DFT results

We ran r2SCAN+rVV10 on Cs₂MgBeAs₂ (space group Ibam) and found that its E_form is -0.6 eV/atom.
When CsRb₃InHf₂ZrSbO₁₂ (space group P1) is calculated with GGA-PBEsol, the E_form is -2.4 eV/atom.
We ran PBE0 on Mg₆CdMnGa₈Al₈O₃₂ (space group P1) and found that its E_form is -2.6 eV/atom.
When Ta₄Sn₂GeC₂ (space group P6̄m2) is calculated with r²SCAN, the E_form is -0.4 eV/atom.
When Al₂₀AsN₁₉ (space group Pm) is calculated with r²SCAN, the E_form is -1.5 eV/atom.
When GeOsS (space group P2₁2₁2₁) is calculated with r2SCAN+rVV10, the E_form is -0.3 eV/atom.
When Ni4IrCu9Ga2 (space group Cmmm) is calculated with r2SCAN+rVV10, the E_form is -0.1 eV/atom.
We ran r²SCAN on Y3Si6N11 (space group P4bm) and found that its E_form is -1.5 eV/atom.
We ran r2SCAN+rVV10 on Cs₂RbCa₂F₇ (space group I4/mmm) and found that its E_form is -3.6 eV/atom.
We ran r²SCAN on Cr₂GeO₆ (space group Pmn2₁) and found that its E_form is -2.1 eV/atom.
When NiW4S8 (space group P63mc) is calculated with r²SCAN, the E_form is -0.8 eV/atom.
We ran GGA-PBEsol on Ag₁₅ZnSiP₁₅N₃₂ (space group I4̄) and found that its E_form is -0.2 eV/atom.
We ran r²SCAN on Zr₆In₂C₅ (space group R3̄m) and found that its E_form is -0.9 eV/atom.
We ran r²SCAN on MgRuGa₂ (space group P2₁/c) and found that its E_form is -0.4 eV/atom.
When LiMg₂InO₄ (space group P4/mmm) is calculated with r2SCAN+rVV10, the E_form is -2.4 eV/atom.
When K4Zn4H6Te3 (space group Cmc21) is calculated with r2SCAN+rVV10, the E_form is -0.4 eV/atom.
When MoIr₂ (space group Immm) is calculated with r²SCAN, the E_form is -0.2 eV/atom.
We ran r²SCAN on BiAl(BO₃)₂ (space group R3̄) and found that its E_form is -2.5 eV/atom.
When Y₇Sc₄VN₁₂ (space group Cm) is calculated with r2SCANh, the E_form is -1.9 eV/atom.
When Mg₂Cd₁₅Al₂Si₆O₃₂ (space group P1̄) is calculated with r²SCAN, the E_form is -2.1 eV/atom.
We ran r²SCAN on Cs₂Cu₃Se₄ (space group Fmmm) and found that its E_form is -0.6 eV/atom.
When TaIrPd4Pb2 (space group I4/mmm) is calculated with r²SCAN, the E_form is -0.3 eV/atom.
When Mg₃BeGa₅ (space group Pnma) is calculated with r²SCAN, the E_form is -0.1 eV/atom.
When full-Heusler Ru₂TiSi is calculated with r²SCAN, the E_form is -1.0 eV/atom.